First-principles data

Q: What does r2SCAN+rVV10//rev-vdW-DF2 give for the reaction CH3CO* → CH3C* + O* on Al-terminated NiAl(100) (remark: not checked against measurements)?
A: The reaction energy (each species adsorbed separately) is -0.74 eV.

Q: What does r2SCAN+rVV10 give for a surface F atom (bonded to Si, and to Hf of the adsorbate; level with the adsorbate-free surface's top heavy atom) beside intact adsorbed Hf(OMe)4 on β-Si3N4(0001) slab with 6.0 F and 6.0 NH per nm² on its surface (adsorption density 0.67 nm⁻²) (remark: at best metastable, as a reacted form is lower)?
A: The bond length F-Si is 1.62 Å and the bond length F-Hf (to the adsorbate) is 2.38 Å.

Task: estimate the ωB97X-D3(BJ) result for gaseous Ge(Me-amd)2 (name: bis(N,N'-dimethylacetamidinato)germanium).
Answer: shortest Ge-N distance (center to ligand) 1.978 Å, longest Ge-N distance (center to ligand) 2.249 Å, smallest N-Ge-N angle 62 degrees and largest N-Ge-N angle 135 degrees

Task: estimate the harmonic transition-state theory on r2SCAN+rVV10//rev-vdW-DF2 result for the elementary step (CH3)2NNH2* → N(CH3)2* + NH2* over Ir(111) in the presence of 2.9 preadsorbed CH2CHCH2 species per nm² (simulation cell of 1.03 nm² in the surface plane) (remark: the same calculation in rev-vdW-DF2 missed its lab check on clean surfaces' barriers; the layer rearranges into a higher form than its reference, and a lower one may exist; may be too fast, as any rise to the separated fragments isn't counted).
Answer: log10 of the forward rate constant in s⁻¹ (200 °C) 10.5, log10 of the forward rate constant in s⁻¹ (300 °C) 10.9 and log10 of the forward rate constant in s⁻¹ (400 °C) 11.2

Q: What does optB88-vdW//rev-vdW-DF2 give for the reaction TiCpCl3* + SiH3* → TiCpCl2* + SiH3Cl* on Si/Ti-terminated C54-TiSi2(131) (axes a < b < c) (remark: this method puts whole depositions too far uphill)?
A: The reaction energy (each species adsorbed separately) is -0.41 eV.

Task: estimate the r2SCAN meta-GGA result for decohesion at a (100) layer of hafnium atoms substituting for titanium in cubic titanium nitride (TiN) [Fm-3m] (areal density of Hf 2.79 per nm² (1 every 4 planar primitive cells), neutral cell, cleaved between layers 2.12 Å apart with Ti and N outermost on each face, Hf on the surface after separation and relaxation).
Answer: work function (of the face with Hf) 2.5 eV

Task: estimate the DFT (PBEsol) result for the band of the O-H stretch of hydrogen-bonded OH bonded to Si (the higher in wavenumber of 2 such; one mode per cell) at the reacting site after the step Ge-O-H* + HfCl4 → Ge-O-HfCl3* + HCl (earlier: GeCl4 binds at O-H and loses Cl as HCl, then H2O replaces the grafted group's Cl with OH, releasing HCl (three times)) on Q³ α-cristobalite SiO2(101) surface (4.9 SiOH nm⁻²) (lateral cell size 1.6 nm²) (remark: not checked against measurements; the product may have lower forms).
Answer: infrared intensity (per cell, field normal to the surface) 440 km/mol

Task: estimate the HSE06-D3(BJ)//r2SCAN+rVV10 result for the reaction Si2H6(g) → SiH3* + SiH3* (dissociative adsorption; SiH3 goes to the P atom and SiH3 to the In atom) at the two atoms of one dimer (bare In and bare P) on pristine mixed-dimer-terminated InP(001)-2×4 (2.77 nm² slab cell) (remark: r2SCAN+rVV10 missed its lab check on barriers; the path's product lies well above the lowest).
Answer: reverse barrier 0.61 eV

Task: estimate the harmonic transition-state theory on RPBE//rev-vdW-DF2 result for the dissociation of adsorbed SiH3N(CH3)2 into adsorbed SiH2N(CH3)2 and H on the Br-covered, Si-terminated TaSi2(10-12) surface (7.9 Br nm⁻²) (simulation cell of 1.53 nm² in the surface plane) (remark: the layer has a lower arrangement that the search missed; the surface itself rearranges; the layer rearranges into a higher form than its reference, and a lower one may exist; may include a further rebuilding of the surface; may be too fast, as any rise to the separated fragments isn't counted).
Answer: log10 of the reaction probability per collision from the gas (300 °C, if the layer doesn't block it) -26.8

Q: What does rev-vdW-DF2 give for N2H4* → NH2NH* + H* on Mo(321) precovered with 3.0 (CH3)3CN/nm² (simulation cell of 1.67 nm² in the surface plane) (remark: the layer has a lower arrangement that the search missed; the search may have missed a lower arrangement of the layer)?
A: The N-H distance in the transition state (breaking bond) is 1.44 Å, the magnitude of the transition state's imaginary frequency (rigid slab) is 1324 cm-1, the net Bader charge on the adsorbate in the transition state is -0.37 e and the zero-point correction to the forward barrier is -0.24 eV.

Task: estimate the r2SCAN+rVV10 result for a surface W atom (bonded to 10 W, and to C of the adsorbate; level with the adsorbate-free surface's top heavy atom) beside intact adsorbed Ta(NMe2)5 on W(110) (clean surface) (adsorption density 0.88 nm⁻²) (remark: partly dissociated, with a bond stretched by over 18%; at best metastable, as a reacted form is lower).
Answer: shortest bond length W-W 2.68 Å, longest bond length W-W 3.19 Å and bond length W-C (to the adsorbate) 2.63 Å

Task: estimate the r2SCAN meta-GGA result for an O atom (bonded to 2 In and 2 Zn; 2.57 Å from the defect) at interstitial H (charge -1; as H on metal; nearest metals In at 1.9 Å, In at 2.0 Å, In at 2.6 Å, In at 3.2 Å and In at 3.5 Å) in amorphous In-Zn oxide (In:Zn = 1:1) (remark: such values missed their lab check; a learned potential made the glass; usually not the lowest form at this charge).
Answer: quadrupole coupling C_Q of ¹⁷O 2.86 MHz and field-gradient asymmetry η 0.58